Simulation summary

compound  system  functional  remark  Fermi energy, from the orthorhombic Hf₀.₅Zr₀.₅O₂ VBM, at which charge states 0 and -2 are equally stable [eV]
O-vacancy defect near the Hf₀.₅Zr₀.₅O₂(100) (orthorhombic)/SiO₂ (amorphous) interface  site 5.7 Å inside orthorhombic Hf₀.₅Zr₀.₅O₂, counted from interface 2, coordinated to 2 Hf and 1 Zr  r²SCAN  one site in one model; the same calculation in HSE06 missed its lab check  4.17